[rev-vdW-DF2] reaction MoCp2Cl2* → Mo(cyclo[CCHCHCHCH])CpCl2* + H* on Mo(110) precovered with 14.3 Zn per nm², periodic surface cell of 1.75 square nanometres (remark: this method missed its lab check on clean surfaces' barriers; the barrier may be too high, as the path starts above the reactants' lowest state): ETS − EIS, with the adsorbed reactant as initial state = 1.18 eV, transition-state energy referenced to the vapor-phase reactant = -0.04 eV
[r2SCAN+rVV10//rev-vdW-DF2] reaction Ru(C6H6)(chd)* → Ru(C6H6)* + chd* on Ru(10-15) precovered with 11.8 H per nm², 1.69 nm² cell, chd: 1,3-cyclohexadiene (remark: the same calculation in rev-vdW-DF2 missed its lab check on clean surfaces' barriers; an adsorbate's ring lies on the surface, and has nearly left its metal; DFT didn't follow the whole path): ETS − EIS, with the adsorbed reactant as initial state = 0.52 eV
[optB88-vdW//rev-vdW-DF2] the reaction Ir(hfac)(CO)2* → Ir(CO)2* + hfac* on Ir(111) precovered with 5.6 NH per nm², 1.61 nm² cell, hfac: hexafluoroacetylacetonate (remark: the same calculation in rev-vdW-DF2 missed its lab check on clean surfaces' barriers; the layer rearranges into a lower form than its reference; the layer has a lower arrangement that the search missed; the barrier may be too high, as the path starts above the reactants' lowest state; counts from the reactant's rearranged layer; the top may be too high, as its layer is in a higher form than the reactant's; the search may have missed a lower arrangement of the layer): ETS − EIS, with the adsorbed reactant as initial state = 1.73 eV
[r2SCAN+rVV10//rev-vdW-DF2] loss of one H atom from adsorbed CH3CH(CH3)NCCH3 to the surface, forming CH3C(CH3)NCCH3* and H*, on Al-terminated NiAl(100) (remark: the same calculation in rev-vdW-DF2 missed its lab check): ETS − EIS, with the adsorbed reactant as initial state = 0.91 eV
[rev-vdW-DF2] reaction Al(N(CH3)2)Cl2* → Al(N(CH3)2)Cl* + Cl* on Al/Cu-terminated η2-CuAl(001) (axes b < c < a) (remark: this method missed its lab check): ETS − EIS, with the adsorbed reactant as initial state = 0.41 eV, transition-state energy referenced to the vapor-phase reactant = -2.24 eV
[rev-vdW-DF2] reaction Al(CH3CH(CH2)CH3)* → Al* + CH3CH(CH2)CH3* on Al-terminated D023-ZrAl3(110) (remark: this method missed its lab check): ETS − EIS, with the adsorbed reactant as initial state = 0.84 eV
[r2SCAN+rVV10//rev-vdW-DF2] bond-breaking step that turns adsorbed SiHCH3 into adsorbed SiCH3 plus hydrogen adatom on Si/Ti-terminated Ti5Si3(0001) (remark: the same calculation in rev-vdW-DF2 missed its lab check; run without spin, with rev-vdW-DF2's change with spin added; the program warned about an electronic state; the barrier may be too low, as DFT didn't follow the whole path): ETS − EIS, with the adsorbed reactant as initial state = 0.35 eV
[r2SCAN+rVV10//rev-vdW-DF2] the reaction H2* → 2 H* on Si-terminated TaSi2(10-12) precovered with 11.8 Si per nm², 1.53 nm² cell (remark: the same calculation in rev-vdW-DF2 missed its lab check on clean surfaces' barriers): ETS − EIS, with the adsorbed reactant as initial state = 0.52 eV, reverse Ea relative to isolated adsorbed products = 1.85 eV, transition-state energy referenced to the vapor-phase reactant = 0.46 eV
[rev-vdW-DF2] SiHCl3* → SiCl3* + H* on CsCl-type RuSi(110), Ru/Si termination, 3.1 PF3 per nm² precoverage, periodic surface cell of 0.97 square nanometres (remark: this method missed its lab check on clean surfaces' barriers): ETS − EIS, with the adsorbed reactant as initial state = 0.28 eV, transition-state energy referenced to the vapor-phase reactant = -0.15 eV
[optB88-vdW//rev-vdW-DF2] Al(CH3)2Cl* → Al(CH3)Cl* + CH3* on Al3Ta(110) with Al termination and a CH3 precoverage of 8.6 per nm², periodic surface cell of 1.4 square nanometres (remark: the same calculation in rev-vdW-DF2 missed its lab check on clean surfaces' barriers; the layer has a lower arrangement that the search missed; the layer rearranges into a higher form than its reference, and a lower one may exist): ETS − EIS, with the adsorbed reactant as initial state = 3.25 eV, transition-state energy referenced to the vapor-phase reactant = 2.56 eV
[optB88-vdW//rev-vdW-DF2] Rh(CH2CHCH2)(CO)2(ads) → Rh(CH2CCH2)(CO)2(ads) + H(ads) on RhSi(011) (MnP structure, b < a < c), Si termination, Si precoverage 12.6 nm⁻², periodic surface cell of 1.58 square nanometres (remark: the same calculation in rev-vdW-DF2 missed its lab check on clean surfaces' barriers; an adsorbed state may be short-lived; the barrier may be too high, as the path starts above the reactants' lowest state; the search may have missed a lower arrangement of the layer): ETS − EIS, with the adsorbed reactant as initial state = 1.97 eV
[RPBE//rev-vdW-DF2] the reaction HfH(cyclo[CCHCHCHCH])(NH)* → Hf(cyclo[CCHCHCHCH])(NH)* + H* on Hf/N-terminated HfN(100): ETS − EIS, with the adsorbed reactant as initial state = 1.24 eV
[rev-vdW-DF2] loss of one H atom from adsorbed CH3CH2CH to the surface, forming CH3CH2C* and H*, on Al-terminated Ni2Al3(10-11) (remark: this method missed its lab check): ETS − EIS, with the adsorbed reactant as initial state = 1.33 eV
[optB88-vdW//rev-vdW-DF2] the reaction Cu(hfac)(cod)* → Cu(CF3C(O)CC(CF3)O)(cod)* + H* on Al-terminated θ-CuAl2(001) precovered with 1.6 CH3CH(CH2)CH3 per nm², 1.83 nm² cell, cod: 1,5-cyclooctadiene, hfac: hexafluoroacetylacetonate (remark: the same calculation in rev-vdW-DF2 missed its lab check on clean surfaces' barriers; the surface itself rearranges; an adsorbed state may be short-lived; it may split as it lands; the layer has a lower arrangement that the search missed; the layer rearranges into a lower form than its reference): ETS − EIS, with the adsorbed reactant as initial state = 2.17 eV
[r2SCAN+rVV10//rev-vdW-DF2] SiH3N(CH3)2* → N(CH3)2* + SiH3* on Si/Mo3Si(110) (Si-terminated substrate, 8.9 added Si/nm²), periodic surface cell of 1.35 square nanometres (remark: the same calculation in rev-vdW-DF2 missed its lab check on clean surfaces' barriers): ETS − EIS, with the adsorbed reactant as initial state = 0.16 eV, transition-state energy referenced to the vapor-phase reactant = -0.99 eV
[r2SCAN+rVV10//rev-vdW-DF2] Si2Cl6(ads) → SiCl2SiCl3(ads) + Cl(ads) on Si-terminated CoSi2(111), CH2CHCH2-precovered at 5.4 nm⁻², periodic surface cell of 1.12 square nanometres (remark: the same calculation in rev-vdW-DF2 missed its lab check on clean surfaces' barriers; the surface itself rearranges; the barrier may be too high, as the path starts above the reactants' lowest state; the layer rearranges into a higher form than its reference, and a lower one may exist; the barrier may be too low, as DFT didn't follow the whole path): ETS − EIS, with the adsorbed reactant as initial state = 1.62 eV
[optB88-vdW//rev-vdW-DF2] Pt(CH3)(cod)* → Pt(CH3)* + cod* on the Pt(111) surface, cod: 1,5-cyclooctadiene (remark: the same calculation in rev-vdW-DF2 missed its lab check): ETS − EIS, with the adsorbed reactant as initial state = 0.71 eV
[RPBE//rev-vdW-DF2] the reaction C2H6* → C2H5* + H* on Mo/Si-terminated tetragonal MoSi2(110) (remark: the reactant is unbound in this method, so this means little): ETS − EIS, with the adsorbed reactant as initial state = 1.13 eV
[optB88-vdW//rev-vdW-DF2] decomposition of the PH adsorbate to H and P adatoms on rhodium (100) (remark: the same calculation in rev-vdW-DF2 missed its lab check; the saddle is mainly another motion than the bond's breaking): ETS − EIS, with the adsorbed reactant as initial state = 0.61 eV
[r2SCAN+rVV10//rev-vdW-DF2] the reaction cyclo[CH(SiH3)CHCHCHCH]* → (Cp)* + SiH3* on Si-terminated HfSi(210) (axes b < c < a) (remark: the same calculation in rev-vdW-DF2 missed its lab check): ETS − EIS, with the adsorbed reactant as initial state = 0.45 eV, transition-state energy referenced to the vapor-phase reactant = -1.63 eV
[rev-vdW-DF2] bond scission in AlCl3* yielding AlCl2* + Cl* on Al-terminated RuAl(100) after adsorption of an additional 14.9 Al atoms nm⁻², periodic surface cell of 1.07 square nanometres (remark: this method missed its lab check on clean surfaces' barriers; the layer is metastable): ETS − EIS, with the adsorbed reactant as initial state = 0.33 eV, transition-state energy referenced to the vapor-phase reactant = -1.19 eV
[optB88-vdW//rev-vdW-DF2] the reaction CH3CH* → CH2CH* + H* on Si/Ti-terminated C54-TiSi2(131) (axes a < b < c) (remark: the same calculation in rev-vdW-DF2 missed its lab check): ETS − EIS, with the adsorbed reactant as initial state = 0.69 eV
[rev-vdW-DF2] Si(CH3)2(N(C(CH3)(NCH3))(CH3))* dissociation to Me-amd* and Si(CH3)2* on a cobalt (0001) surface, Me-amd: N,N'-dimethylacetamidinate (remark: this method missed its lab check): ETS − EIS, with the adsorbed reactant as initial state = 0.29 eV
[optB88-vdW//rev-vdW-DF2] the reaction SiH3CH3* → CH3* + SiH3* on Ni/Si-terminated NiSi(111) precovered with 1.9 Me-amd per nm², 1.54 nm² cell, Me-amd: N,N'-dimethylacetamidinate (remark: the same calculation in rev-vdW-DF2 missed its lab check on clean surfaces' barriers; the barrier may be too high, as the path starts above the reactants' lowest state; the layer rearranges into a higher form than its reference, and a lower one may exist; the search may have missed a lower arrangement of the layer; only an estimate, as no saddle converged): ETS − EIS, with the adsorbed reactant as initial state = 1.94 eV, transition-state energy referenced to the vapor-phase reactant = 1.45 eV
[rev-vdW-DF2] reaction NiO(iPr-dad)* → NiO* + iPr-dad* on Ni(111), iPr-dad: 1,4-diisopropyl-1,4-diazabutadiene (remark: this method missed its lab check): ETS − EIS, with the adsorbed reactant as initial state = 1.13 eV
[RPBE//rev-vdW-DF2] reaction CoCp(CO)2* → CoCp(CO)* + CO* on Co/Si-terminated CoSi(100) precovered with 6.4 Cl per nm², periodic surface cell of 1.56 square nanometres (remark: the surface itself rearranges; the layer rearranges into a higher form than its reference, and a lower one may exist; the barrier may be too high, as the path starts above the reactants' lowest state; the reactant is unbound in this method, so this means little): ETS − EIS, with the adsorbed reactant as initial state = 1.23 eV
[optB88-vdW//rev-vdW-DF2] elementary step Ta(NH2)F5* → Ta(NH2)F4* + F* on the N-terminated (10-11) surface of ε-phase TaN (remark: the same calculation in rev-vdW-DF2 missed its lab check; a bond is so stretched that an adsorbate may be little more than its pieces): ETS − EIS, with the adsorbed reactant as initial state = 0.07 eV
[rev-vdW-DF2] Al(C2H5)3* → Al(C2H5)2* + C2H5* step on a mixed Al/Rh-terminated RhAl(110) slab carrying 4.0 co-adsorbed C2H5 per nm² beforehand, periodic surface cell of 1.01 square nanometres (remark: this method missed its lab check on clean surfaces' barriers; it may split as it lands; the barrier may be too high, as the path starts above the reactants' lowest state; the layer rearranges into a higher form than its reference, and a lower one may exist; the saddle is mainly another motion than the bond's breaking): ETS − EIS, with the adsorbed reactant as initial state = 0.74 eV